Computed values

monoclinic HfO2(010) between TiN(001) electrodes, Ti atom (bonded to 6 N at 2.09 to 2.14 Å; 4.2 Å into the electrode from the electrode's outer plane) in a stack / LAK ΔSCF on r2SCAN geometries (remark: atoms' shifts narrowly missed their lab check; one small model of the interface; the stack has a lower, rebuilt form) / core-level Ti 2p3/2 binding energy (from the Fermi level, calibrated to one measured line): 454.96 eV / core-level Ti 2p binding-energy shift (relative to the mean line inside the electrode): -0.01 eV
clean (100)-oriented TiN surface, surface Ti atom (bonded to 5 N, and to P of the adsorbate; 0.1 Å below the adsorbate-free surface's top heavy atom) beside intact adsorbed PH3, adsorbate coverage of 0.86 per nm² / RPBE ΔSCF on r2SCAN+rVV10 geometries (remark: its lab check passed, but had no case like this; its calibration, in a metal, may not carry over) / core-level Ti 2p3/2 binding energy (from the Fermi level, calibrated to one measured line): 454.74 eV
clean C54-TiSi2(001), Ti atom (in Cl3Ti; bonded to 3 Cl, and to 2 Si and 2 Ti of the surface) of reacted TiCl4 (split into Cl3Ti (on Si and Ti) and Cl (on Ti)), adsorbate coverage of 0.64 per nm² / PBEsol ΔSCF on r2SCAN+rVV10 geometries (remark: its lab check passed, but had no case like this; the thin slab distorts; the surface is metastable, as it has a lower form; its calibration, in a metal, may not carry over; other products may be lower; less sure for a transition metal in a compound) / core-level Ti 2p3/2 binding energy (from the Fermi level, calibrated to one measured line): 454.36 eV
bare TiO2 anatase (001) surface, surface Ti atom (bonded to 5 O; 0.6 Å below the surface's top heavy atom; one of 9 alike) / r2SCAN ΔSCF on r2SCAN+rVV10 geometries (remark: the real surface's full reconstruction is left out; its calibration, in a metal, may not carry over; less sure, as electrons probably drifted into a level that the hole pulls down; less sure for a transition metal in a compound) / core-level Ti 2p3/2 binding energy (from the vacuum level, calibrated to one measured line): 462.53 eV